Compound & Symmetry & Case & Method & Remark & Result \\
\hline
non-crystalline In–Ga–Zn oxide with [In]:[Ga]:[Zn] = 1:1:2 & - & O atom (bonded to 2 Ga and 1 Zn at 1.85 to 2.08 Å), defect-free, quenched sample 6 & HSE06 on r2SCAN geometries & such values missed their lab check; a learned potential made the glass & ¹⁷O quadrupolar coupling constant C_Q -4.23 MHz \\
first transition state in the aqueous cleavage of the Si-Si bond of SiH2-SiH2 in the ring SiH2(SiH2)4 (a cluster model of amorphous silicon) by F⁻ & - & 3 further explicit waters, etchant at 1 mol/L, associative path; at this point: Si-F forms & ωB97M-V/SMD//B3LYP-D4 & - & WBI of the Si–Si bond to the leaving group 0.98; charge of the central Si in Knizia's intrinsic atomic orbital scheme 0.40 e; IAO partial charge of the leaving silicon atom 0.19 e; Si-F WBO (bond being formed) 0.17 \\
hydroxylated monoclinic HfO$_{2}$($\bar{1}$11) with 2.3 terminal OH, 2.3 bridging OH and 2.3 H$_{2}$O per nm², with O$_{2}$ adsorbed & - & coverage 0.76 per nm², intact & RPBE-D3//r2SCAN+rVV10 & not checked against measurements & energy of adsorption, negative when adsorption is favorable -0.09 eV \\
gas-phase electron-impact dissociative ionization TeO$_{2}$F + e⁻ → O⁺ + TeOF + 2e⁻ & - & - & CCSD(T)//ωB97X-D3(BJ) & not checked against measurements & 0 K thermochemical threshold energy 16.02 eV \\
4H-SiC & - & (F$_{\mathrm{i}}$–C$_{\mathrm{i}}$) defect complex, 4H polytype, charge -2, spin 1/2, about Cs symmetry, nucleus: F with 4 Si at 1.91 to 2.05 Å, part of the defect, 2.39 Å from the atom with the most spin & HSE06 & in a test radical the isotropic part was over 25% off the all-electron value & principal value of A(¹⁹F) with the smallest magnitude -1.24 MHz; ¹⁹F principal hyperfine coupling constant (intermediate in magnitude) -9.63 MHz; largest-magnitude ¹⁹F HFC tensor principal component -14.2 MHz; core-polarization contribution to the isotropic ¹⁹F hyperfine constant -1.74 MHz \\
O-vacancy defect in a-In-Ga-Zn-O of metal composition In:Ga:Zn = 2:1:3 (atomic) & - & 162-atom sample no. 3, Fermi level at the conduction band minimum, against ½O2 & DD-PBE0 & a learned potential made the glass; not checked against measurements; corrected for the glass's own relaxation & formation energy at the most stable site in charge state +2 2.12 eV \\
cyclo[C(CH$_{2}$CH$_{3}$)(SiI)CHCHCHCH](ad) → C2H5C5H4(ad) + SiI(ad) on NiSi$_{2}$(111) (Si-terminated) & - & - & optB88-vdW//rev-vdW-DF2 & not checked against measurements & reaction energy E$_{rxn}$, non-interacting separate adsorbates 0.09 eV \\
gas-phase DI process e⁻ + Ru(CO)$_{3}$ → 2e⁻ + Ru(CO)$_{2}$⁺ + CO & - & - & CCSD(T)//ωB97X-D3(BJ) & not checked against measurements; a large triples correction & 0 K thermochemical threshold energy 9.20 eV \\
amorphous Al$_{2}$O$_{3}$ with 7.2 OH per nm², carrying the product of O-H* + WCl$_{5}$ → O-WCl$_{4}$* + HCl & - & reaction WCl4* + H2 → WHCl3* + HCl, 1.11 nm² cell & r2SCAN+rVV10 & one patch of a glass that a learned potential made; the precursor's own reaction is doubtful; the slab has a lower form & Bader charge on the reacting W atom in the transition state 2.34 e; Bader charge on the reacting Cl atom in the transition state -0.58 e \\
amorphous InGaZnO$_{4}$ cooled from the melt at 270 K/ps & - & In atom (neighbours O at 2.12, 2.21, 2.22, 2.23, 2.24 and 2.28 Å; nearest metal Ga at 2.92 Å; 3.62 Å from the defect) at interstitial H (charge 0; as H on metal; nearest metals Zn at 1.7 Å, In at 2.1 Å, Ga at 2.7 Å, Zn at 2.8 Å and Ga at 3.0 Å) & LAK on r2SCAN geometries & a learned potential made the glass; the structure isn't a minimum in HSE06; the isotropic part lacks core polarization; this form is never the stable one in HSE06 & ¹¹⁵In hyperfine tensor average (A$_{xx}$ + A$_{yy}$ + A$_{zz}$)/3 -38.0 MHz; ¹¹⁵In A-tensor principal value (smallest by absolute value) -37.2 MHz; principal ¹¹⁵In hyperfine coupling constant of intermediate magnitude -37.9 MHz; strongest principal hyperfine coupling to the indium-115 nucleus -38.9 MHz \\
amorphous In-Ga-Zn oxide (In:Ga:Zn = 1:3:2) & - & O atom (neighbours Ga at 1.86 Å (which has 5 O), Ga at 1.87 Å (4 O), In at 2.18 Å (5 O)), defect-free, quenched sample 3, 1 eV broadening, energy scale calibrated to ZnO's measured peak & r2SCAN with a full core hole & not checked against measurements; a learned potential made the glass & O K-edge XAS peak cross-section (1st of 3 peaks) 1.00 Mb; O K-edge absorption cross section at the 2nd of 3 peaks 0.70 Mb; O K-edge absorption cross section at the 3rd of 3 peaks 0.65 Mb \\
aqueous [CrO3Cl]⁻ & - & tetrahedral, singlet & ωB97M-V/SMD//B3LYP-D4 with 12 explicit outer waters & - & total outer-water charge (IAO) -0.19 e \\
gas-phase reaction CH3CCC(CH3)O → CH3CCCO + CH3 & - & - & rev-vdW-DF2//PBE0-D3(BJ) & - & ΔH$_{rxn}$ at 298 K 321.0 kJ mol⁻¹ \\
Si & - & (O$_{\mathrm{i}}$–Te$_{\mathrm{Si}}$) defect complex, charge +1, Cs symmetry & r2SCAN & - & mean O–Si distance over 2 neighbors of the defect O atom in a 64-site cell with one k-point 1.615 Å; total spin magnetic moment 1 Bohr magnetons \\
polar orthorhombic (Pca21) Hf0.5Zr0.5O2 with Ca on 6.25% of the cation sites and W on 6.25% of the cation sites & - & stress-free, one quasi-random Hf14Zr14Ca2W2O64 cell, single domain, axis 1 the long one and 3 along the polarization as counted from fluorite & LDA & not checked against measurements & piezoelectric coefficient d$_{33}$ -3.2 pm/V; piezoelectric coefficient d$_{31}$ -1.8 pm/V; piezoelectric coefficient d$_{32}$ -2.0 pm/V; piezoelectric coefficient d$_{15}$ -1.8 pm/V; piezoelectric coefficient d$_{24}$ 8.8 pm/V; film piezoelectric modulus d33,f under substrate clamping, along c -4.52 pm/V \\
reaction cyclo[CH(SiI3)CHCHCHCH]* → cyclo[CH(SiI2)CHCHCHCH]* + I* on Si-terminated C49-TiSi2(021) (axes a < c < b) & - & - & harmonic transition-state theory on rev-vdW-DF2 & this method missed its lab check on barriers & log10 of the rate constant of the forward reaction in s⁻¹ at 200 °C 8.2; log10 of the rate constant of the forward reaction in s⁻¹ at 300 °C 9.0; log10 of the rate constant of the forward reaction in s⁻¹ at 400 °C 9.6; log10 k$_{b}$ (s⁻¹ per site, unit coverages) at 300 °C -0.3; log10 of the reactive sticking probability at 300 °C -0.1 \\
bare Mo(110) & - & HfCl4 adsorbed on a full inhibitor layer of aniline (bound by aniline → C6H6N* + ½ H2; 2.6 per nm²), 1.54 nm² cell & r2SCAN+rVV10 & - & shortest chlorine–hydrogen distance, from the molecule to an inhibitor 2.39 Å; shortest hafnium–carbon distance, from the molecule to an inhibitor 2.61 Å; precursor Hf height above the top non-hydrogen atom of the undisturbed layer 2.6 Å; net Bader charge of the adsorbed molecule -0.13 e \\
aqueous cleavage of the Si-O bond of Si(OH)-O at a corner of the prism Si6O9, on the edge between its two triangles, whose other corners bear H (a cluster model of SiO2) by acid hydrolysis with H3O⁺ & - & 3 further explicit waters, etchant at 1 mol/L, associative path & ωB97M-V/C-PCM//B3LYP-D4 & this method missed its lab check; the change with temperature is unreliable; probably too high, as the hydronium must stay beside the bond & log10(k$_{Eyring}$/s⁻¹) per bond at 80 °C with 1 mol/L etchant -3.3; log10(k$_{Eyring}$/s⁻¹) per bond at 160 °C with 1 mol/L etchant -2.1 \\
NiAl & Pm$\bar{3}$m & isolated [100] nanowire with a diameter of 2.14 nm, made, 88 atoms per repeat, as Al44Ni44 & RPBE on rescaled r2SCAN geometries & - & Fermi-level DOS per atom 0.495 states/(eV atom) \\
α-cristobalite SiO$_{2}$(101) with 4.9 Q³ silanols/nm² & - & Cl atom (bonded to Al; accepting 2 H bonds from O) of intact adsorbed AlMe2Cl, coverage 0.61 per nm² & r2SCAN+rVV10 & - & d_Cl-Al 2.22 Å; shortest d(H···A) of the accepted O–H···A hydrogen bonds 2.26 Å; Δz above the uppermost heavy atom of the adsorbate-free surface 1.9 Å \\
Rh3 cluster on Cu(111) & - & lowest flat-lying form & r2SCAN+rVV10 & - & shortest intracluster Rh–Rh distance 2.49 Å; shortest bond length to surface Cu 2.37 Å; Bader net charge on the supported cluster (positive = electron-deficient) -0.39 e; net spin magnetisation of the cluster by Hirshfeld partitioning 2.7 Bohr magnetons; cluster adhesion energy referenced to the unrelaxed gas-phase cluster in its supported shape (positive means bound) 7.28 eV \\
elementary step Ru(C$_{6}$H$_{6}$)(CHD)* → Ru(C$_{6}$H$_{6}$)* + CHD* over Ru(10$\bar{1}$5) & - & chd: 1,3-cyclohexadiene & harmonic transition-state theory on r2SCAN+rVV10//rev-vdW-DF2 & the same calculation in rev-vdW-DF2 missed its lab check on barriers; the barrier may be too low, as DFT didn't follow the whole path; DFT didn't follow the whole path & log10 of the rate constant of the forward reaction in s⁻¹ at 200 °C 9.0; log10 of the rate constant of the forward reaction in s⁻¹ at 300 °C 9.7; log10 of the rate constant of the forward reaction in s⁻¹ at 400 °C 10.2; log10 k$_{b}$ (s⁻¹ per site, unit coverages) at 300 °C -9.3; log10 of the reactive sticking probability at 300 °C 0.0 \\
aqueous equilibrium [Al(SO4)(H2O)5]⁺ + SO4²⁻ ⇌ [Al(SO4)2(H2O)4]⁻ + H2O & - & ligand, in any protonation state: sulfate & ωB97M-V/SMD//B3LYP-D4 with 12 explicit outer waters plus a DLPNO-CCSD(T) correction found without them & the same calculation in ωB97M-V/SMD missed its lab check; the method's mean absolute error on like measurements is 2.3 log units & log10 of the association constant at 25 °C 2.6 \\
alpha-Si$_{3}$N$_{4}$ & - & Fe$_{\mathrm{Si}}$ defect, on the 6c site with 4 N neighbours at a mean 1.74 Å & r2SCAN with HSE06 band edges & this method missed its lab check on levels & ZPL position for hole capture by a center of charge -2 4.33 eV; Franck–Condon shift for hole capture at charge -2 0.59 eV; average phonon energy for hole capture in charge state -2 109 meV; lower-bound Huang-Rhys factor for capture of a hole by the defect with charge -2 5.4; ΔE$_{b}$ (classical, nonradiative hole capture, q = -2) 5.88 eV; emission linewidth at 300 K for hole capture by the -2 charge state 0.61 eV \\
gas-phase reaction Si(OEt)4 + HF → SiF(OEt)3 + EtOH & - & - & transition-state theory on CCSD(T)//PBE0-D3(BJ) & not checked against measurements; the barrier from the reactants' complex may be much higher & log10 of the pseudo-first-order rate constant in s⁻¹ at 100 Pa of co-reactant and 200 °C -4.1; log10 of the pseudo-first-order rate constant in s⁻¹ at 100 Pa of co-reactant and 300 °C -3.0; log10 of the pseudo-first-order rate constant in s⁻¹ at 100 Pa of co-reactant and 400 °C -2.2 \\
(Ca, Si)-codoped w-AlN with Ca on 8.33% and Si on 8.33% of cation sites & - & (0001) film at +3% biaxial strain, one quasi-random Al40Ca4Si4N48 cell, single domain & LDA & not checked against measurements & elastic stiffness coefficient c11 (Voigt notation) 302 GPa; elastic stiffness coefficient c12 (Voigt notation) 102 GPa; elastic stiffness coefficient c13 (Voigt notation) 113 GPa; elastic stiffness coefficient c33 (Voigt notation) 245 GPa; elastic stiffness coefficient c44 (Voigt notation) 112 GPa \\
AlN & P6$_{3}$mc & wurtzite structure, under a constant hydrostatic tension of 2 GPa, in tension along [0001], other stresses relaxed, stress and strain counted from the hydrostatic state & r2SCAN & - & ε$_{trans}$ along [2$\bar{1}$$\bar{1}$0] at ε$_{axial}$ = +15% -1.2 %; ε$_{trans}$ along [2$\bar{1}$$\bar{1}$0] at ε$_{axial}$ = +16.2% -1.1 %; ε$_{trans}$ along [2$\bar{1}$$\bar{1}$0] at ε$_{axial}$ = +17.5% -1.1 % \\
O_B–V_N complex in free-standing monolayer h-BN & - & - & dielectric-dependent range-separated hybrid r2SCAN & the same atoms are lower as another defect; the conduction band edge is a weakly bound state; such values missed their lab check & (+/0) donor level below the conduction band 6.46 eV; (0/-) acceptor level below the conduction band 1.48 eV \\
superlattice of alternating (111) layers of perovskite SrTiO$_{3}$ and LaScO$_{3}$ & - & 3 and 1 cation planes in turn, stress-free, space group P1, pseudocubic axes a ≤ b ≤ c, single domain at 0 K and fixed strain & LDA & the same calculation in r2SCAN+rVV10 missed its lab check; the cell is polar, so this may be a frozen ferroelectric's response; omits the quantum motion that keeps real SrTiO3 non-polar & secant permittivity along the layer normal between ±1 MV/cm 79.6; polarization induced by 1 MV/cm (normal to the layers, in the stiffer sense) 6.62 μC/cm²; energy density stored at 1 MV/cm (normal to the layers, in the stiffer sense) 3.26 J/cm³; polarization induced by 1 MV/cm (normal to the layers, in the softer sense) 7.31 μC/cm²; energy density stored at 1 MV/cm (normal to the layers, in the softer sense) 3.72 J/cm³ \\
an O vacancy near the interface of HfO2 on Si(001) & - & 2.7 Å into the amorphous HfO2 from interface 1, the upper (001) face of Si against HfO2, at a site bonded to 3 Hf & HISS & one site in one model; one charge is only metastable; a nearby site is lower; a lower state of another sort isn't counted; not converged with the cell's size; a lower structure may be missing; the same calculation in HSE06 missed its lab check & +2/+1 trap level above the silicon valence band edge 1.84 eV; +2/0 trap level above the silicon valence band edge 1.69 eV \\
germanium-doped Hf$_{0.5}$Zr$_{0.5}$O$_{2}$ in the polar Pca2_1 phase, Ge on 6.25% of cation sites & - & stress-free, one quasi-random Hf15Zr15Ge2O64 cell & LDA & not checked against measurements & a-axis lattice parameter 5.214 Å; unit-cell parameter b 4.977 Å; cell parameter c 5.004 Å \\
SiH$_{2}$N(CH$_{3}$)$_{2}$(ads) → SiHN(CH$_{3}$)$_{2}$(ads) + H(ads) on Si-terminated Mo$_{3}$Si(110) & - & - & r2SCAN+rVV10//rev-vdW-DF2 & not checked against measurements & reaction energy E$_{rxn}$, non-interacting separate adsorbates 0.38 eV \\